Simulation summary

* hydroxylated monoclinic ZrO2(001) with a bridging OH coverage of 7.5 per nm², etch step *Zr + *OH + HF(g) → *Zr-F + H2O(g) (HF turning OH into H2O), 1.07 nm^2 surface supercell: r²SCAN+rVV10 zero-point energy contribution to the activation energy from the adsorbed state -0.04 eV, ZPVE correction to the saddle-point energy relative to isolated reactants 0.05 eV, zero-point vibrational energy correction to the adsorption energy before reaction 0.09 eV, zero-point correction to ΔEr, non-interacting reactants to non-interacting products 0.00 eV
* H-covered (000-1) surface of the 4H polytype of SiC, with bilayer steps, reaction SiHCl(g) + H* → SiH2Cl* (insertion in a surface bond) at a surface Si atom at a step's edge, periodic surface cell, 2.62 nm²: r²SCAN+rVV10 ZPE contribution to the surface reaction barrier Ea, referenced to the adsorbed reactant -0.01 eV, ΔE_ZPE of the TS with respect to the separated reactants 0.03 eV, ΔE_ZPE of adsorption, prior to reaction 0.04 eV, zero-point energy correction to the reaction energy from the separated reactants to the product 0.09 eV
* clean Si(001) 2×1, reaction S (adatom) + Si (top layer) → S (top layer) + Si (adatom) (an adatom's exchange into the top layer), periodic surface cell, 2.36 nm²: r²SCAN+rVV10 (remark: a bare dimer is flat rather than buckled in some state; its electronic state is in doubt) zero-point correction to the activation barrier -0.04 eV
* Ge(111) with a full layer of Cl, one on each top Ge atom, etch step (*Ge)3GeCl + HCl(g) → (*Ge)2GeCl2 + *GeH (HCl breaking the Ge-Ge back bond), 1.25 nm^2 surface supercell: r²SCAN+rVV10 zero-point energy contribution to the activation energy from the adsorbed state -0.06 eV, ZPVE correction to the saddle-point energy relative to isolated reactants -0.04 eV, zero-point vibrational energy correction to the adsorption energy before reaction 0.02 eV, zero-point energy correction to the reaction energy, from separated reactants to product 0.06 eV
* SiO2(101) (α-cristobalite, 4.9 single silanols/nm²), reaction O-Zr(C5H5)(NMe2)2* + NH2 → O-Zr(C5H5)(NMe2)(NMeCH2)* + NH3 (hydrogen abstraction by a radical; following O-H* + ZrCp(NMe2)3 → O-Zr(C5H5)(NMe2)2* + HNMe2; the grafted Zr is bonded to one O of the surface), slab area 1.63 nm² per cell: r²SCAN+rVV10 zero-point vibrational energy (ZPVE) correction to the barrier from the adsorbed state -0.06 eV, change in zero-point energy from the separated reactants to the transition state -0.01 eV, reaction zero-point energy change ΔZPE (infinitely separated reactants to infinitely separated products) 0.04 eV
* clean Ge(001)-2x1, Si top layer, reaction Si2H6(g) → Si2H5* + H* (dissociative adsorption) at the two atoms of one dimer (bare Si and bare Si), periodic surface cell, 2.56 nm²: r²SCAN+rVV10 ZPE contribution to the surface reaction barrier Ea, referenced to the adsorbed reactant -0.03 eV, ΔE_ZPE of the TS with respect to the separated reactants -0.01 eV, ΔE_ZPE of adsorption, prior to reaction 0.02 eV, zero-point energy correction to the reaction energy from the separated reactants to the product 0.04 eV
* clean Si(001)-2×1, with one As atom just under the site, reaction GeH4(g) → GeH3* + H* (dissociative adsorption) at the two atoms of one dimer (bare Si and bare Si), 2.36 nm² cell: r²SCAN+rVV10 ZPE contribution to the surface reaction barrier Ea, referenced to the adsorbed reactant -0.03 eV, ΔE_ZPE of the TS with respect to the separated reactants 0.00 eV, ΔE_ZPE of adsorption, prior to reaction 0.03 eV, zero-point energy correction to the reaction energy from the separated reactants to the product 0.06 eV
* amorphous Si2N2O terminated with 1.7 NH2, 3.4 OH and 3.4 NH groups per nm², etch step (*NH)(*O)SiF2 + HF(g) + H2O(g) → (*O)SiF3···*NH2 + H2O(g) (HF adding across the Si-N back bond, with H2O as the proton's relay; once the site has reacted with 1 HF), Si center with initial d(Si–F) = 1.58, 1.60 Å, d(Si–O) = 1.62 Å and d(Si–N) = 1.68 Å, cell area 1.18 nm²: r²SCAN+rVV10 (remark: one patch of a glass that a learned potential made; one site of one small amorphous model; the surface is metastable, as it has a lower form) zero-point contribution to the activation barrier measured from the adsorbed reactant -0.03 eV, ΔE_ZPE of the transition state vs. separated reactants 0.17 eV, zero-point vibrational energy (ZPVE) correction to the coadsorption energy of the two unreacted molecules 0.20 eV